Simulation summary

compound, system, method, mean interatomic distance from N to its bonded neighbors [angstrom]
wurtzite GaN co-doped with Mg (8.33% of cation sites) and Zr (8.33% of cation sites), "(0001) epitaxial film, -2% biaxial strain, alloy modeled by one Ga₄₀Mg₄Zr₄N₄₈ SQS", r2SCAN+rVV10, 1.947